DFT results

crystal & space group & functional & remark & net magnetic moment μ [μ_B/atom] \\
\hline
Li2Ni5O9 (lithium nickel oxide) & No. 1 & r²SCAN & the magnetic order is undecided & 0.00 \\